Computed values

Zr3Cu5 in P21 by r²SCAN (remark: the magnetic order is undecided) => magnetic moment per atom 0.04 Bohr magnetons per atom
GaFe<sub>3</sub>Ti<sub>2</sub> in No. 194 by r²SCAN => density 6.84 g/cc, energy relative to competing phases -28 meV/atom, atomization energy per atom 4.68 eV per atom, electronic density of states at the Fermi level N(E<sub>F</sub>) 0.48 per eV per atom